Mn3Pt in Pm-3n by GGA-PBEsol (remark: not the ground state) -> density of states within about 0.2 eV of the Fermi level 1.432 states/eV per atom, spin polarisation near the Fermi level 14.06 %, largest spin moment on one atom 0.453 μB; vs measured: Mn3Pt (phase not stated): ordered moment 3 μB (for Mn, triangular structure, neutron diffraction)
Ti in Pm-3n by optB88-vdW -> density of states within about 0.2 eV of the Fermi level 2.481 states/eV per atom, spin polarisation near the Fermi level -9.42 %, largest spin moment on one atom 0.211 μB
AlB4Sb3As2 in R3m, +1.5% uniaxial strain along [11-20] by r2SCAN meta-GGA (remark: doubtful: the cells may differ in a second way, such as a distortion that only some of them made, so their differences needn't come from the stated change) -> density of states within about 0.2 eV of the Fermi level 0.228 states/eV per atom
HfZrZn2Ga4 in I4/mmm, (110) plane strained biaxially by +0.5% by DFT-LDA -> density of states within about 0.2 eV of the Fermi level 0.281 states/eV per atom
NiAu8 in I4/mmm, uniaxial [100] strain of -2% by GGA-PBEsol -> density of states within about 0.2 eV of the Fermi level 0.371 states/eV per atom, energy relative to the unstrained cell 1.519 meV/atom, uniaxial stress, positive in tension -1.685 GPa
Cr2AlN in P6_3/mmc by r2SCAN+rVV10 -> density of states within about 0.2 eV of the Fermi level 0.456 states/eV per atom, spin polarisation near the Fermi level 16.10 %, largest spin moment on one atom 2.095 μB
LaCo2 in Fd-3m, spins alternating (001) planes by GGA-PBEsol -> density of states within about 0.2 eV of the Fermi level 1.401 states/eV per atom, largest spin moment on one atom 0.003 μB, energy relative to the ferromagnetic start -0.09 meV per Co atom
NbIr in P4/mmm by r2SCAN meta-GGA -> density of states within about 0.2 eV of the Fermi level 0.776 states/eV per atom, mean Fermi velocity 6.415 10⁵ m/s
Mn2CoGe in P4/mmm, (001) plane strained biaxially by -3% by HSE12 (remark: doubtful: it relaxed to a cell whose proportions differ from the given one's by over 8%) -> density of states within about 0.2 eV of the Fermi level 0.210 states/eV per atom, spin polarisation near the Fermi level 8.83 %, largest spin moment on one atom 4.300 μB, energy relative to the unstrained cell 14.19 meV/atom, mean in-plane stress, positive in tension -4.618 GPa
NbSn2Se2S4 in C2/m by HSE06+D3(BJ) -> density of states within about 0.2 eV of the Fermi level 0.158 states/eV per atom
Co2Al3 in P-3m1, (11-20) plane strained biaxially by +2% by r2SCAN meta-GGA -> density of states within about 0.2 eV of the Fermi level 0.786 states/eV per atom, energy relative to the unstrained cell 9.572 meV/atom, mean in-plane stress, positive in tension 5.551 GPa
Mg2B3 in C2/m, fixed Mg2C3 cell by r2SCAN meta-GGA (remark: doubtful: a control may not isolate what it is meant to, or may not be quite as described) -> density of states within about 0.2 eV of the Fermi level 0.204 states/eV per atom
L12 PtCu3 by rVV10 -> density of states within about 0.2 eV of the Fermi level 0.470 states/eV per atom
W2Ir3Co3 in P-6m2, (11-20) plane strained biaxially by -1.5% by GGA-PBEsol -> density of states within about 0.2 eV of the Fermi level 0.680 states/eV per atom, spin polarisation near the Fermi level 5.26 %, largest spin moment on one atom 0.483 μB, energy relative to the unstrained cell 12.47 meV/atom, mean in-plane stress, positive in tension -10.20 GPa
AgAl3 in P6_3/mmc by HSE06 hybrid DFT -> density of states within about 0.2 eV of the Fermi level 0.412 states/eV per atom
MgTiCdGa in Pmmm, (010) plane strained biaxially by -1.5% by LAK -> density of states within about 0.2 eV of the Fermi level 0.446 states/eV per atom, mean Fermi velocity 4.567 10⁵ m/s
Mn3Al2Si in Cmmm by rVV10 -> density of states within about 0.2 eV of the Fermi level 0.574 states/eV per atom, spin polarisation near the Fermi level -37.94 %, largest spin moment on one atom 2.071 μB, magnetocrystalline anisotropy (positive for an easy axis) -0.100 meV/atom, magnetocrystalline anisotropy per volume (positive for an easy axis) -1.268 MJ/m³, orbital moment of the most magnetic element 0.017 μB
Nb2MnFeIr2Al2 in P-4m2, (001) plane strained biaxially by -0.75% by DFT-LDA -> density of states within about 0.2 eV of the Fermi level 0.316 states/eV per atom, spin polarisation near the Fermi level 59.15 %, largest spin moment on one atom 1.003 μB, energy relative to the unstrained cell 1.550 meV/atom, mean in-plane stress, positive in tension -2.501 GPa
ScTa6Nb2 in P-3m1 by r2SCAN meta-GGA -> density of states within about 0.2 eV of the Fermi level 1.127 states/eV per atom
Sr2FeIr4Ge3 in P-4m2, uniaxial [110] strain of -0.75% by MGGAC -> density of states within about 0.2 eV of the Fermi level 0.480 states/eV per atom, spin polarisation near the Fermi level -30.32 %, largest spin moment on one atom 3.257 μB
MgYRh2Ge2 in P-3m1 by r2SCAN meta-GGA -> density of states within about 0.2 eV of the Fermi level 0.409 states/eV per atom, shear modulus (Hill average) 58.03 GPa, Young's modulus (Hill average) 149.2 GPa, elastic constant C11 229.1 GPa, elastic constant C12 94.09 GPa, elastic constant C13 62.75 GPa
V2Ni7 in C2/m by LAK -> density of states within about 0.2 eV of the Fermi level 0.878 states/eV per atom
ZrRh4Au4 in I4/mmm by DFT-LDA -> density of states within about 0.2 eV of the Fermi level 1.071 states/eV per atom
Pd8AgAu in P2/m by MGGAC -> density of states within about 0.2 eV of the Fermi level 1.591 states/eV per atom
Ba2Mn2Rh2As3P in C2, at 4.5 GPa by r2SCAN meta-GGA -> density of states within about 0.2 eV of the Fermi level 0.519 states/eV per atom
SnHfS3Te in P3m1 by r2SCAN+rVV10 -> density of states within about 0.2 eV of the Fermi level 0.217 states/eV per atom
Pd2BiTe in P-6m2, +2.4% uniaxial strain along [1-100], other dimensions held by BLYP -> density of states within about 0.2 eV of the Fermi level 0.526 states/eV per atom, mean Fermi velocity 5.674 10⁵ m/s
Ag5Sn2 in P-1, -0.8% biaxial strain in the (010) plane by r2SCAN meta-GGA -> density of states within about 0.2 eV of the Fermi level 0.311 states/eV per atom, energy relative to the unstrained cell 0.649 meV/atom, mean in-plane stress, positive in tension -0.642 GPa
HfVS3Te in P3m1 by r2SCAN meta-GGA -> density of states within about 0.2 eV of the Fermi level 0.392 states/eV per atom, spin polarisation near the Fermi level 73.96 %, largest spin moment on one atom 1.534 μB
Y4PSe2S in P2/m by mBEEF -> density of states within about 0.2 eV of the Fermi level 0.355 states/eV per atom
Sr4AuCu3 in Pmm2 by MS0 -> density of states within about 0.2 eV of the Fermi level 0.524 states/eV per atom
Ti3Pd5 in P4/mmm, at 15 GPa by HSE12s+SOC -> density of states within about 0.2 eV of the Fermi level 0.469 states/eV per atom